First-principles data

| Formula | Case | Theory | Remark | Result |
|---|---|---|---|---|
| a-InGaZnO4 (cooling rate 3 K/ps) | In atom (bonded to 5 O; 3.48 Å from the defect) at interstitial H (charge -1; as H on metal; nearest metals Ga at 1.7 Å, Zn at 1.9 Å, Ga at 2.4 Å, Ga at 2.6 Å and Ga at 3.2 Å) | r2SCAN | not checked against measurements; a learned potential made the glass; usually not the lowest form at this charge; without the cell's charged background, about 0.2 eV higher per unit of positive charge; with the core hole its sign may differ | initial-state In 1s binding-energy shift (relative to its element's mean in the defect-free film) 0.29 eV; initial-state In 1s binding-energy shift (relative to the same atom without the defect) 0.00 eV |
| an O vacancy in amorphous Ga-Zn oxide (Ga:Zn = 1:1) | 162-atom sample no. 3 | HSE06 (relaxed in HSE06) + transition-state theory with r2SCAN prefactors | a learned potential made the glass; not checked against measurements | log10 of the defect's diffusivity in cm²/s (at 100 °C, Fermi level at the conduction band minimum, with trapping at charge 0) -25.9; log10 of the defect's diffusivity in cm²/s (at 200 °C, Fermi level at the conduction band minimum, with trapping at charge 0) -20.2; log10 of the defect's diffusivity in cm²/s (at 300 °C, Fermi level at the conduction band minimum, with trapping at charge 0) -16.5; log10 of the defect's diffusivity in cm²/s (at 400 °C, Fermi level at the conduction band minimum, with trapping at charge 0) -14.0 |
| MoCl5 adsorbed on the (110) facet of tetragonal-phase MoSi2 terminated by molybdenum and silicon | - | rev-vdW-DF2 | this method missed its lab check on binding energies | harmonic free energy of adsorption at 10 Pa (200 °C) -4.32 eV; harmonic free energy of adsorption at 10 Pa (300 °C) -4.02 eV; harmonic free energy of adsorption at 10 Pa (400 °C) -3.73 eV |
| fluorinated m-HfO2(-111) with 18.3 F/nm² | ligand transfer F* + BCl3 → Cl* + BFCl2, which hands Cl to a top Hf atom (originally bonded to 5 F and 3 O), cell area 1.31 nm² | RPBE//r2SCAN+rVV10 | not checked against measurements; a surface atom is also pulled from its site; the starting site has a lower form; the surface is metastable, as it has a lower form | reaction energy (from the separated reactants to the adsorbed products, before desorption) -0.29 eV |
| gas-phase ion-pair formation e⁻ + GaCpMe → GaCp⁺ + CH3⁻ + e⁻ | - | r2SCAN-D4//ωB97X-D3(BJ) | not checked against measurements | thermochemical threshold energy at 0 K 8.62 eV |
| two-atom system of uncharged F and Ru in free space | b = 0 trajectory on the lowest electronic state found, as a function of relative translational energy | scalar-relativistic LDA | not checked against measurements | distance of closest approach (at 1 eV) 1.362 Å; distance of closest approach (at 3 eV) 1.322 Å; distance of closest approach (at 10 eV) 1.224 Å; distance of closest approach (at 30 eV) 1.066 Å; distance of closest approach (at 100 eV) 0.848 Å; distance of closest approach (at 300 eV) 0.655 Å |
| Hf(MeCp)2Me(OMe) adsorbed on Si0.5Ge0.5(100)-(2×1), with one H on each dimer atom | molecular adsorption, coverage 0.41 nm⁻² | r2SCAN+rVV10 | one random arrangement of the alloy | net Bader charge on the adsorbate -0.02 e; vacuum level shift on adsorption -0.30 eV |
| the gas-phase dissociation Hf(OMe)4(NCMe) → Hf(OMe)3(NCMe) + OCH3 | NCMe: acetonitrile | B2GP-PLYP-D3(BJ)//ωB97X-D3(BJ) | not checked against measurements | bond dissociation energy at 0 K 4.38 eV |
| α-cristobalite SiO2(101) with 4.9 single silanols per nm² | band of the bend of OH bonded to Hf and Si (one mode per cell) at the reacting site after the step O-H* + HfCl4 → O-HfCl3* + HCl, 1.6 nm² cell | PBEsol | such values missed their lab check in r2SCAN+rVV10; the product may have lower forms | harmonic wavenumber 1152 cm-1 |
| the reaction RhCl(CO)2* → Rh(CO)2* + Cl* on Rh(111) precovered with 23.8 B per nm² | 1.01 nm² cell | optB88-vdW//rev-vdW-DF2 | the same calculation in rev-vdW-DF2 missed its lab check on clean surfaces' barriers; the surface itself rearranges; an adsorbed state may be short-lived; it may split as it lands; the layer has a lower arrangement that the search missed; the barrier may be too high, as the path starts above the reactants' lowest state; the saddle has no imaginary mode on a rigid slab; the layer rearranges into a lower form than its reference | activation barrier from the adsorbed reactant 0.25 eV |
| gas-phase dissociative ionization e⁻ + CH2(SiMe3)2 → (CH3)3SiCH2Si(CH2)(CH3)2⁺ (rearranged) + H + 2 e⁻ | parent molecule: bis(trimethylsilyl)methane | PBE0-D3(BJ)//ωB97X-D3(BJ) | not checked against measurements | thermochemical threshold energy at 0 K 9.91 eV |
| reaction NH* + O* → OH* + N* on Sc/Si-terminated ScSi(010) (axes c < a < b) | - | harmonic transition-state theory on r2SCAN+rVV10//rev-vdW-DF2 | the same calculation in rev-vdW-DF2 missed its lab check on barriers; a lower minimum than the products' lies just after the saddle | log10 of the backward rate constant in s⁻¹ (300 °C, per site at unit coverages) 13.1 |